| Compound | Space group | Functional | a-axis length [Å] | Unit cell dimension c [Å] |
|---|---|---|---|---|
| ScFe6Sn6 | P6/mmm | DFT-PBEsol | 5.281 | 8.745 |